Simulation summary

ScHBr2 [Immm]; r2SCAN; shear modulus G 11 GPa; Young's modulus 27 GPa
Hf2Zr2O [P-3m1]; r2SCAN; shear modulus G 53 GPa; Young's modulus 139 GPa
delafossite CuCrO₂; r2SCAN+U+rVV10; shear modulus G 56 GPa; Young's modulus 153 GPa
Y₂Ir₆B [Fm3̄m, cubic]; r2SCAN; shear modulus G 123 GPa; Young's modulus 314 GPa
chalcopyrite AgGaTe₂; r2SCAN; shear modulus G 18 GPa; Young's modulus 47 GPa
La₂Mo₂O₇ [Pnnm, orthorhombic]; r2SCAN+U; shear modulus G 68 GPa; Young's modulus 174 GPa
Cs₂Li₃GaO₄ [Ibam, orthorhombic]; r2SCAN; shear modulus G 28 GPa; Young's modulus 71 GPa
KZnAs [P63/mmc]; r2SCAN; shear modulus G 26 GPa; Young's modulus 64 GPa
In₂Ti₅N₃ [R3̄m, rhombohedral]; r2SCAN; shear modulus G 108 GPa; Young's modulus 266 GPa
Mn₃NiP₂ [Pmc2₁, orthorhombic]; r2SCAN; shear modulus G 68 GPa; Young's modulus 167 GPa
D019 Ti3Ga [P63/mmc]; r2SCAN; shear modulus G 59 GPa; Young's modulus 154 GPa
cadmium thiogallate (CdGa₂S₄); r2SCAN+U; shear modulus G 23 GPa; Young's modulus 59 GPa
Li₂MnTeO₆ [R3, rhombohedral]; r2SCAN+U; shear modulus G 118 GPa; Young's modulus 283 GPa
As2Se3 [C2/m]; r2SCAN+rVV10; shear modulus G 20 GPa; Young's modulus 49 GPa [measured: As2Se3 (amorphous): shear modulus = 8 GPa; As2Se3 (amorphous, glass): Young's modulus = 18.3 GPa]
MgGeF₆ [R3̄, rhombohedral]; r2SCAN; shear modulus G 40 GPa; Young's modulus 83 GPa
LiCaSb [F-43m]; r2SCAN; shear modulus G 16 GPa; Young's modulus 40 GPa
hexagonal BaFeO₃; r2SCAN; shear modulus G 79 GPa; Young's modulus 199 GPa
spinel Y₂MgS₄ [Fd3̄m, cubic]; r2SCAN+rVV10; shear modulus G 26 GPa; Young's modulus 69 GPa
Nb₅Pd₄As₄ [I4/m, tetragonal]; PBEsol; shear modulus G 67 GPa; Young's modulus 181 GPa
V₃Zn₂N [P4₁32, cubic]; r2SCAN; shear modulus G 136 GPa; Young's modulus 336 GPa
NaGe2N3 [Cmc21]; r2SCAN; shear modulus G 86 GPa; Young's modulus 216 GPa
Th₃SiBi₂ [P3̄m1, trigonal]; PBEsol; shear modulus G 37 GPa; Young's modulus 97 GPa
Ba10Gd3Y2Cu15O35 [Pmmm]; r2SCAN; shear modulus G 65 GPa; Young's modulus 167 GPa
Ag₃P₁₁ [Cm, monoclinic]; r2SCAN; shear modulus G 36 GPa; Young's modulus 90 GPa